Calculated properties

- CsF5 (I4/mmm, tetragonal): r²SCAN density 3.66 g/cm³, energy above competing phases 15 meV/atom, cohesive energy 1.90 eV/atom
- Li3H2F (Cmc2_1, orthorhombic): DD-r2SCANH calculated band gap 7.49 eV
- Zr3Co3Sb4 (Fdd2): r²SCAN energy of formation -0.51 eV per atom
- stibiotantalite (TaSbO4): at 0 K, r2SCAN largest clamped Pockels coefficient r 20.26 pm/V, clamped n³r in the best direction 264.1 pm/V, largest clamped n³r over the permittivity along the field 2.61 pm/V
- MgCd3Se4 (P-43m), start: r²SCAN: derived from G0W0 from r2SCAN calculated mismatch between the G0W0 gap and 2.3 eV 0.01 eV
- LaPt3 (Pm-3m, cubic): r2SCAN+rVV10 density 16.31 g/cm³, energy above competing phases 130 meV/atom, cohesive energy 6.52 eV/atom, states at Fermi level 0.58 per eV per atom
- LaCuBeSi2 (I-4m2, tetragonal): r²SCAN net moment 0.00 μB per atom
- Li2YReO6 (R3, rhombohedral): PBE0 band gap by PBE0 4.33 eV